First-principles data

Formula	Space group	Theory	Shear modulus (Hill average) [GPa]	Young's modulus (Hill average) [GPa]	Poisson's ratio (Hill average)	Longitudinal speed of sound in a polycrystal [km/s]	Transverse speed of sound in a polycrystal [km/s]	Elastic Debye temperature [K]
CaZn3O4	Amm2	SevenNet-l3i5 (machine-learned potential)	22.18	61.94	0.396	5.436	2.253	313.0